{"formula": "bixbyite In₂O₃", "case": "vacant indium site paired with a substitutional gallium impurity at the indium site (VIn–GaIn), In sites with 6 O ligands, mean bond length 2.19 Å, and 6 O ligands, mean bond length 2.19 Å, net spin moment 2 μB when the charge is +1 and 1 μB when it is 0", "xc": "DD-r²SCAN", "remark": "the same atoms are lower as another defect; the host also self-traps holes; such barriers missed their lab check, and real ones can be far lower", "Marcus barrier for valence-band hole capture by the 0 charge state [eV]": 0.02}